Computed values

| compound | system | method | remark | separation between the Zn under attack and the departing O [Å] | Zn–F distance (attacked atom to the molecule's F) [Å] | F(molecule)–H(transferred) distance [Å] | distance between the leaving O and the transferred H [Å] |
|---|---|---|---|---|---|---|---|
| amorphous InGaZnO4 network | reaction Zn-O + HF → Zn-F + H-O of one molecule with one Zn-O bond, at one 1.99 Å bond picked as typical, with the attacked Zn bonded to 4 O, and the leaving O to 3 Zn and 1 In at angles of 107°, 108° and 126° to the bond, in the product | r²SCAN+rVV10 | a learned potential made the glass; other bonds change too; the molecule falls apart with no barrier | 2.80 | 2.11 | 1.58 | 0.98 |